DFT results

Task: estimate the DFT (r2SCAN) result for La10Al4Ge11 (C2/m, no. 12).
Answer: saturation magnetisation μ_0M_s 0.036 T and spin polarization ratio at the Fermi level -7 %

Q: What does DFT (r2SCAN) give for SrGaPuO5 (C2/c)?
A: The saturation magnetisation μ_0M_s is 0.29 T.

Q: What does DFT (r2SCAN) give for Mn2Pd3Au3 (Immm, no. 71)?
A: The saturation magnetisation μ_0M_s is 0.80 T and the spin polarization ratio at the Fermi level is 14 %.

Task: estimate the DFT (r2SCAN) result for Rb2LiGdF6 (Fm-3m).
Answer: saturation magnetisation μ_0M_s 0.51 T

Task: estimate the DFT (r2SCAN) result for CePaTi2O8 (I-4, no. 82).
Answer: saturation magnetisation μ_0M_s 0.077 T

Task: estimate the DFT (r2SCAN) result for Fe21Al2B6 (Fm-3m).
Answer: saturation magnetisation μ_0M_s 1.91 T and spin polarization ratio at the Fermi level -28 %

Task: estimate the r2SCAN+rVV10 result for RbAgPuCl6 (P-31c).
Answer: saturation magnetisation μ_0M_s 0.16 T

Task: estimate the DFT (r2SCAN) result for NaYbCu2F8 (I422).
Answer: saturation magnetisation μ_0M_s 0.081 T

Q: What does r2SCAN+U give for CrP4O12 (C2/c, no. 15)?
A: The saturation magnetisation μ_0M_s is 0.11 T.

Task: estimate the DFT (r2SCAN) result for Mn2CoNi9 (P4/mmm).
Answer: saturation magnetisation μ_0M_s 1.39 T and spin polarization ratio at the Fermi level -57 %

Q: What does DFT (r2SCAN) give for V2FeRu3 (P4/mmm, no. 123)?
A: The saturation magnetisation μ_0M_s is 0.53 T and the spin polarization ratio at the Fermi level is -61 %.

Q: What does r2SCAN+U give for Na3LiCuTeO6 (C2, no. 5)?
A: The saturation magnetisation μ_0M_s is 0.089 T.

Task: estimate the DFT (r2SCAN) result for NiPt3 (I4/mmm, no. 139).
Answer: saturation magnetisation μ_0M_s 0.42 T and spin polarization ratio at the Fermi level -46 %

Q: What does DFT (r2SCAN) give for YTa2Co9 (R-3m, no. 166)?
A: The saturation magnetisation μ_0M_s is 1.02 T and the spin polarization ratio at the Fermi level is -45 %.

Task: estimate the DFT (r2SCAN) result for LaYAl2 (Amm2, no. 38).
Answer: saturation magnetisation μ_0M_s 0.034 T and spin polarization ratio at the Fermi level 2 %

Q: What does DFT (r2SCAN) give for Li4CrNbTe2O12 (P1, no. 1)?
A: The saturation magnetisation μ_0M_s is 0.17 T.

Task: estimate the r2SCAN+U+rVV10 result for RbCuMnCl5 (C2/c, no. 15).
Answer: saturation magnetisation μ_0M_s 0.23 T

Task: estimate the r2SCAN+rVV10 result for RbPdScCl6 (P312).
Answer: saturation magnetisation μ_0M_s 0.089 T

Task: estimate the DFT (r2SCAN) result for ZrMnAs2 (P4/nmm, no. 129).
Answer: saturation magnetisation μ_0M_s 0.58 T and spin polarization ratio at the Fermi level -56 %

Task: estimate the r2SCAN+rVV10 result for PtS2O6F2 (P-3).
Answer: saturation magnetisation μ_0M_s 0.15 T

Task: estimate the r2SCAN+U result for FePdIrO6 (P-31c, no. 163).
Answer: saturation magnetisation μ_0M_s 0.37 T and spin polarization ratio at the Fermi level 72 %

Q: What does r2SCAN+U+rVV10 give for Rb2CuMnI6 (Cm)?
A: The saturation magnetisation μ_0M_s is 0.12 T and the spin polarization ratio at the Fermi level is 100 %.

Q: What does DFT (r2SCAN) give for CrTa3Se6 (P6322, no. 182)?
A: The saturation magnetisation μ_0M_s is 0.18 T and the spin polarization ratio at the Fermi level is 82 %.

Task: estimate the DFT (r2SCAN) result for TiV2Pt9 (P4/mmm).
Answer: saturation magnetisation μ_0M_s 0.20 T and spin polarization ratio at the Fermi level 51 %

Q: What does DFT (r2SCAN) give for Fe3Co2Pt3 (Immm, no. 71)?
A: The saturation magnetisation μ_0M_s is 1.57 T and the spin polarization ratio at the Fermi level is -63 %.

Task: estimate the DFT (r2SCAN) result for V4Mn2Al3C3 (C2/c, no. 15).
Answer: saturation magnetisation μ_0M_s 0.42 T and spin polarization ratio at the Fermi level -29 %

Q: What does DFT (r2SCAN) give for LaYSi (I4/mmm, no. 139)?
A: The saturation magnetisation μ_0M_s is 0.13 T and the spin polarization ratio at the Fermi level is 42 %.

Q: What does r2SCAN+U give for GaCrTiO6 (P42nm)?
A: The saturation magnetisation μ_0M_s is 0.13 T.

Q: What does DFT (r2SCAN) give for Mg2MnCr3S8 (R-3m, no. 166)?
A: The saturation magnetisation μ_0M_s is 0.57 T and the spin polarization ratio at the Fermi level is 100 %.

Task: estimate the DFT (r2SCAN) result for Sr2Ir2Zn (Immm, no. 71).
Answer: saturation magnetisation μ_0M_s 0.074 T and spin polarization ratio at the Fermi level -2 %

Task: estimate the r2SCAN+rVV10 result for Ba4P (Cm, no. 8).
Answer: saturation magnetisation μ_0M_s 0.028 T and spin polarization ratio at the Fermi level 8 %

Task: estimate the DFT (r2SCAN) result for ZrNi15Zn4 (P4/mmm, no. 123).
Answer: saturation magnetisation μ_0M_s 0.30 T and spin polarization ratio at the Fermi level -64 %